Computed values

formula, system, method, remark, result
a-In–Ga–Zn–O with cation ratio In:Ga:Zn = 1:1:2, "O atom (bonded to 2 In, 1 Ga and 1 Zn; 3.10 Å from the defect) at interstitial H (charge +1; as a hydroxyl; nearest metals In at 2.5 Å, Zn at 2.5 Å, In at 2.7 Å, In at 2.7 Å and Zn at 2.7 Å)", r²SCAN, such values missed their lab check; a learned potential made the glass, ¹⁷O quadrupole coupling C_Q (eQV_zz/h) 3.12 MHz; quadrupolar asymmetry 0.70
the transition state in the aqueous cleavage of the Al-O bond of Al(OH)2(H2O)-OAl(OH)2(H2O) (a cluster model of Al2O3) by acid hydrolysis with H3O⁺, "3 further explicit waters, etchant at 1 mol/L, hydrolysis; at this point: Al-O breaks", ωB97M-V/SMD//B3LYP-D4, -, WBI of the Al–O bond to the leaving group 0.11; IAO charge on the central Al atom 1.52 e; partial charge on the leaving oxygen from intrinsic atomic orbital analysis -0.89 e
one Zr atom on free-standing graphene with a divacancy whose 4 rim atoms are replaced by N and O in turn, -, r²SCAN+rVV10, not checked against measurements; a trap on the path costs more to leave; assumes that the spin changes freely; leaving the opening costs more, through-plane migration barrier across the sheet from the landing site 2.62 eV
cyclo[CH2CH2CH2CH2CH2]* → cyclo[CH2CH2CH2CH2CH]* + H* on Rh(111), -, harmonic transition-state theory on r²SCAN+rVV10//rev-vdW-DF2, the same calculation in rev-vdW-DF2 missed its lab check on barriers; the slab's lower magnetic state isn't used, "base-10 logarithm of the forward reaction rate constant in s⁻¹ at 200 °C 7.4; base-10 logarithm of the forward reaction rate constant in s⁻¹ at 300 °C 8.3; base-10 logarithm of the forward reaction rate constant in s⁻¹ at 400 °C 9.0; log10 of the reverse rate constant in s⁻¹ at 300 °C, per site at unit coverages 6.6; reactive sticking coefficient at 300 °C (log10) -0.7"
CH2CHCH* + O* -> CHCHCH* + OH* on Mo (110), -, rev-vdW-DF2, this method missed its lab check, "ETS − EIS, with the reactants adsorbed separately as the initial state 1.31 eV"
"NH2/H-terminated AlN(10-10) (one NH2 per surface Al, one H per surface N)", "reaction N-AlMe2* + N → N-AlMe(CH2)* + NH (hydrogen abstraction by a radical; following N-H* + AlMe3 → N-AlMe2* + CH4; the grafted Al is bonded to one N and one NH2 of the surface), simulation cell of area 0.93 nm²", r²SCAN+rVV10, -, saddle-point distance R(N···H) of the bond formed in the reaction 1.19 angstrom; TS bond length of the scissile C-H bond 1.48 angstrom; lower bound on the magnitude of the TS imaginary frequency 1048 1/cm
rutile TiO2, "(110) film at -0.5% biaxial strain, space group Imma, the ideal rutile cell's axes a ≤ b, single domain at 0 K and fixed strain", r²SCAN+rVV10 with PBEsol's Born charges and ε∞, this method missed its lab check; its symmetry isn't settled; undoped rutile TiO2 comes out much too soft, directionally averaged static relative permittivity εr 246; total (electronic + ionic) out-of-plane dielectric constant 297; zero-frequency relative permittivity along a 221; static εr along b 221; static permittivity parallel to the c axis 295
beta-Si3N4, platinum atom occupying a silicon lattice site, DD-RSH-CAM, "spin-orbit coupling matters here, and is left out; less sure for a partly filled d or f shell", charge-state transition level (0/+) referenced to the VBM 1.37 eV; donor ionization energy (0/+) 5.52 eV; acceptor ionization energy (-/0) 2.42 eV; charge-state transition level (-/0) under the CBM 4.46 eV; charge-state transition level (2-/-) referenced to the VBM 3.69 eV; charge-state transition level (2-/-) under the CBM 3.19 eV
SiMe3(NMe2) adsorbed on amorphous Al2O3 with 7.2 F per nm², "coverage 0.90 per nm², intact", r²SCAN+rVV10, "not checked against measurements; one small patch, and a learned potential made the glass; the surface is metastable, as it has a lower form; a bond of the surface opens", binding energy to the surface (negative if bound) -1.91 eV
an extra Na atom in amorphous SiOₓ with x = 1.75, "charge +1, Fermi level at mid-gap, mean over cells' lowest sites", PBEsol on r²SCAN geometries, not checked against measurements; the glass is a bond-switching model, incorporation energy with respect to bulk Na -0.91 eV; solution energy relative to a free Na atom -2.06 eV
gaseous MoCl4(OEt)⁻, "triplet, anion of: tetrachloro(ethoxo)molybdenum", ωB97X-D3(BJ), -, widest Cl–Mo–O angle 118 degrees
bare Ru(0001) surface, "reaction [C4H9S]* + RuCpEt(CO)2 → [C4H9S]Ru(C5H5)Et(CO)* + CO (RuCpEt(CO)2 = dicarbonyl(cyclopentadienyl)(ethyl)ruthenium) at a full inhibitor layer of butanethiol (bound by BuSH → C4H9S* + ½ H2; 5.7 per nm²), less one molecule per cell,, cell footprint 1.57 nm², gas pressure set to 10 Pa", transition-state theory on rev-vdW-DF2//r²SCAN+rVV10, "not checked against measurements; from a constrained structure, not a true saddle; the final products' energy is unknown; with estimated vibrations", "log₁₀ of the net reaction rate per surface site (s⁻¹) at 150 °C, side reactions ignored -30.9; log₁₀ of the net reaction rate per surface site (s⁻¹) at 250 °C, side reactions ignored -25.6; log₁₀ of the net reaction rate per surface site (s⁻¹) at 350 °C, side reactions ignored -21.9"